We ran r²SCAN+rVV10 on the band of the O-H stretch of OH bonded to Si (one mode per cell) at the reacting site before the step O-SiMe3* + Si2Cl6 → O-Si(SiCl3)Cl2* + SiMe3Cl (earlier: SiMe3(NMe2) binds at O-H and loses NMe2 as HNMe2; SiCl3 = trichlorosilyl) on α-cristobalite SiO2(101) with a single-silanol density of 4.9 nm⁻² (1.6 nm² per periodic cell) (remark: not checked against measurements) and found that its out-of-plane IR intensity per cell is 31 km/mol.